DFT results

optB88-vdW//r2SCAN+rVV10 gives the reaction O-H* + Ru(PhEt)(Et-chd) → O-Ru(PhEt)(Et-chd·H)* (Ru(PhEt)(Et-chd) = (1-ethyl-1,4-cyclohexadiene)(ethylbenzene)ruthenium) at a full inhibitor layer of (dimethylamino)trimethylsilane (bound by SiMe3(NMe2) + H* → SiC3H9* + C2H7N; 2.8 per nm²), less one molecule per cell, on a-SiO$_2$ (4.1 OH/nm²) (slab cell with a surface area of 1.45 nm²) (remark: not checked against measurements; an unconfirmed saddle; one patch of a glass that a learned potential made; the slab has a lower form) a transition-state energy (relative to the separated reactants) of -0.13 eV, an activation barrier (from the adsorbed state) of 1.02 eV and a shift of the transition-state energy by the inhibitor (inhibited less uninhibited surface, each at its best site) of 1.04 eV.